Within DFT (PBE), MnCo in P4/mmm is found to have a largest atomic moment of 2.43 μB, a magnetisation of 0.00 T, a size of the spin polarisation at Fermi level of 0.0 % and a lead of parallel spins over the best other order of -262 meV per magnetic atom. Sn2SiO6 in P42/mnm was studied in DFT (PBE), where its theoretical band gap equals 1.34 eV. Y4RhSi in P4/mcc was studied in r2SCAN meta-GGA, where its theoretical band gap equals 0.00 eV. Hf2Co9Si8 in P6/mmm was studied in r2SCAN meta-GGA (remark: the magnetic order is undecided), where its largest atomic moment equals 0.08 μB, its magnetisation equals 0.03 T, its size of the spin polarisation at Fermi level equals 38 % and its lead of parallel spins over the best other order equals 0.0 meV per magnetic atom. BaPd2Ga in P63/mmc was studied in r2SCAN+rVV10, where its volume equals 23.2 Å³/atom. Ho3NiGe2 in Pnma was studied in r2SCAN meta-GGA, where its formation energy equals -0.90 eV/atom. CoMnS2 in Pna21 was studied in HSE06 hybrid DFT, where its theoretical band gap equals 2.33 eV. Within r2SCAN+U, Sr3Cr2O5 in Immm is found to have a density of 5.16 g/cm³.